Computed values

Compound; Case; Functional; Normal stress at 18% strain [GPa]; Normal stress at 21% strain [GPa]; Normal stress at 24% strain [GPa]; Normal stress at 27% strain [GPa]; Normal stress at 30% strain [GPa]; Normal stress at 33% strain [GPa]
pristine fcc Cu; strained in tension perpendicular to (117) at 0 K, lateral lattice vectors frozen, shear not allowed, minimal cell and hence no slip, tensile stress > 0; RPBE; 16.8; 17.9; 18.7; 19.1; 19.3; 19.3